First-principles data

Compound & Space group & System & Functional & Remark & Result \\
\hline
gamma-In2Se3 & P61 & - & r2SCAN+rVV10 & - & κL along the highest-κ direction at 300 K (r2SCAN, BTE) 1.28 W m-1 K-1 \\
Rb2Zn3SiAs4 & C222 & - & perturbation theory (r2SCAN) & - & optical dielectric constant (AMSET input) 8.1 \\
Au2ZnGa2 & P6_3/mmc & - & r²SCAN & - & cell volume per atom 18.6 A^3/atom \\
Li4Co3Fe(PO4)4 & Pm & temperature: 300 & Boltzmann equation in PET-OMat, on a structure that the potential relaxed and DFT didn't & without scattering by spins & b-axis lattice thermal conductivity at 300 K (machine-learned interatomic potential, phonon BTE) 2.63 W m-1 K-1; phonon thermal conductivity along the c axis at 300 K from the BTE with an ML potential 1.91 W m-1 K-1 \\
Y3VO6 & Ibca & - & HSE & - & theoretical minimum direct energy gap 2.92 eV; theoretical band gap including spin-orbit coupling 2.92 eV \\
CdIn2GeAs4 & I-42m & - & G₀W₀@HSE06 with spin-orbit coupling & - & signed inversion gap at the G0W0 level (negative when bands are inverted) 0.46 eV; class margin from G₀W₀ quasiparticle energies 0.46 eV \\
Zr3Nb2Ge3 & P6_3/mcm & - & r²SCAN & - & 300 K resistivity of 8-nm-wide square nanowires from r2SCAN, corrected for spin-orbit interaction where applicable 40.8 μΩ·cm; electron Drude lifetime τD at T = 300 K from r2SCAN, with spin–orbit correction if any 10.8 fs; r2SCAN Ziman electron-phonon resistivity at 77 K, SOC-corrected where applicable 9.09 μΩ·cm; bare plasma frequency from the r2SCAN functional, after any correction for spin-orbit effects 2.71 eV; relative temperature coefficient of the electron-phonon resistivity, d(ln ρ)/dT, at 300 K 0.366 % per K; maximum-to-minimum directional resistivity ratio from r2SCAN with any spin-orbit coupling correction 3.31 \\
In4Te3S2 & C2/m & - & r2SCAN+rVV10 & - & ΔHf -0.49 eV per atom \\
Hf2CBi & P6_3/mmc & - & r²SCAN & - & modulus of rigidity 56 GPa; Young modulus 147 GPa \\
Nb4CrSi3 & I4/mcm & (3 2 1)-oriented surface, non-spin-polarized & GGA-PBEsol & - & work function 4.35 eV \\
Sr2ScNbO6 & P21/c & - & r²SCAN & - & electronic contribution to the dielectric constant from r2SCAN 4.51 \\
Ag2GaBS4 & I-4 & - & HSE & - & theoretical minimum direct energy gap 2.93 eV; density 4.67 g cm⁻³; energy relative to competing phases 30 meV atom⁻¹ \\